compound; space group; system; theory; lattice constant a [Å]; unit-cell parameter c [Å]; ρ [g/cm3]; mean distance to the closest neighbouring atom [Å]
Ni2AsBr; P-6m2; at 10 GPa; PBEsol; 3.515; 5.377; 7.855; 2.399